Crystal  Space group  Method  Result
Sc-Rh-Pt compound Sc4RhPt2  R-3m  r²SCAN  ρλ figure of merit along the worst transport axis 21.1 ×10⁻¹⁶ Ω m²
TaNb2Te4S2  P3m1  r2SCAN+rVV10  ρλ figure of merit along the worst transport axis 375 ×10⁻¹⁶ Ω m²; current spin polarization 29 %